Crystal, Space group, Method, Result
Dy4PdGa12, Im-3m, r2SCAN, average atomic basin volume of dysprosium from Bader analysis 16.7 Å3; average atomic basin volume of palladium from Bader analysis 20.6 Å3; average atomic basin volume of gallium from Bader analysis 18.8 Å3
La8Ge3Sb3, C2, r2SCAN+rVV10, average atomic basin volume of lanthanum from Bader analysis 25.2 Å3; average atomic basin volume of germanium from Bader analysis 35.8 Å3; average atomic basin volume of antimony from Bader analysis 40.8 Å3
Gd3MgAlS7, P63, r2SCAN, average atomic basin volume of gadolinium from Bader analysis 16.8 Å3; average atomic basin volume of magnesium from Bader analysis 5.3 Å3; average atomic basin volume of aluminum from Bader analysis 5.0 Å3; average atomic basin volume of sulfur from Bader analysis 27.9 Å3
AgIn3As2S2, P-4m2, r2SCAN+rVV10, average atomic basin volume of silver from Bader analysis 22.7 Å3; average atomic basin volume of indium from Bader analysis 21.8 Å3; average atomic basin volume of arsenic from Bader analysis 31.9 Å3; average atomic basin volume of sulfur from Bader analysis 28.6 Å3
K2CoF5, Pmmm, r2SCAN+U, average atomic basin volume of potassium from Bader analysis 19.5 Å3; average atomic basin volume of cobalt from Bader analysis 7.0 Å3; average atomic basin volume of fluorine from Bader analysis 15.4 Å3
KIrTeO6, Imma, r2SCAN, average atomic basin volume of potassium from Bader analysis 22.4 Å3; average atomic basin volume of iridium from Bader analysis 11.2 Å3; average atomic basin volume of tellurium from Bader analysis 8.6 Å3; average atomic basin volume of oxygen from Bader analysis 14.1 Å3
La5Pt6In11, Cmmm, r2SCAN, average atomic basin volume of lanthanum from Bader analysis 22.8 Å3; average atomic basin volume of platinum from Bader analysis 25.6 Å3; average atomic basin volume of indium from Bader analysis 22.8 Å3
Sc2TiSnN, P4/mmm, r2SCAN, average atomic basin volume of scandium from Bader analysis 11.3 Å3; average atomic basin volume of titanium from Bader analysis 12.9 Å3; average atomic basin volume of tin from Bader analysis 34.5 Å3; average atomic basin volume of nitrogen from Bader analysis 13.8 Å3
SrBi3, Pm-3m, r2SCAN+rVV10, average atomic basin volume of strontium from Bader analysis 19.8 Å3; average atomic basin volume of bismuth from Bader analysis 35.5 Å3
Sc2IrPtAl4, Amm2, r2SCAN, average atomic basin volume of scandium from Bader analysis 11.5 Å3; average atomic basin volume of iridium from Bader analysis 36.6 Å3; average atomic basin volume of platinum from Bader analysis 35.0 Å3; average atomic basin volume of aluminum from Bader analysis 10.9 Å3
RbKHfTe3, P21/m, r2SCAN+rVV10, average atomic basin volume of rubidium from Bader analysis 30.0 Å3; average atomic basin volume of potassium from Bader analysis 22.2 Å3; average atomic basin volume of hafnium from Bader analysis 15.6 Å3; average atomic basin volume of tellurium from Bader analysis 48.5 Å3
Pd13Tl9, P-3m1, r2SCAN, average atomic basin volume of palladium from Bader analysis 17.4 Å3; average atomic basin volume of thallium from Bader analysis 20.0 Å3
Ca3YTi4O12, Pm, r2SCAN+U, average atomic basin volume of calcium from Bader analysis 11.3 Å3; average atomic basin volume of yttrium from Bader analysis 12.1 Å3; average atomic basin volume of titanium from Bader analysis 6.9 Å3; average atomic basin volume of oxygen from Bader analysis 12.6 Å3
perovskite CaRuO3, -, r2SCAN, average atomic basin volume of calcium from Bader analysis 11.0 Å3; average atomic basin volume of ruthenium from Bader analysis 10.6 Å3; average atomic basin volume of oxygen from Bader analysis 11.7 Å3
Tl3SBr, C2/m, r2SCAN+rVV10, average atomic basin volume of thallium from Bader analysis 30.6 Å3; average atomic basin volume of sulfur from Bader analysis 27.9 Å3; average atomic basin volume of bromine from Bader analysis 36.8 Å3
Cs2Zn3SiAs4, C222, r2SCAN+rVV10, average atomic basin volume of cesium from Bader analysis 34.9 Å3; average atomic basin volume of zinc from Bader analysis 14.8 Å3; average atomic basin volume of silicon from Bader analysis 13.7 Å3; average atomic basin volume of arsenic from Bader analysis 30.9 Å3